Computed values

When Nb on Hf's site next to Si on Hf's site in monoclinic HfO2 (space group P21/c) (charge -2, spin 1/2, about C1 symmetry, nucleus: Si with 3 O at 1.65 to 1.70 Å, part of the defect, 3.71 Å from the atom with the most spin) is calculated with HSE06 (remark: may be spin-contaminated), the N↑ − N↓ in the atom's Voronoi cell is -0.602 electrons, the s-projected spin magnetization within the atom's PAW sphere is -0.179 electrons, the p contribution to the site's PAW-sphere spin magnetisation is -0.173 electrons and the d-orbital spin population in the atom's PAW sphere is -0.006 electrons.
When Mn on Si's site in 3C-SiC (space group F-43m) (3C polytype, charge -2, spin 5/2, about Td symmetry, nucleus: C with 4 Si at 1.87 to 1.90 Å, 4.78 Å from the atom with the most spin, mean of 12 alike) is calculated with r2SCAN on HSE06 geometries, the N↑ − N↓ in the atom's Voronoi cell is 0.009 electrons.